We ran WC on ScBi3O4S2 (space group #38) (remark: doubtful: it includes the strain energy of another functional's geometry) and found that its mixing energy relative to Bi2O2S and Sc2O2S in the I4/mmm structure is 30.72 meV/atom.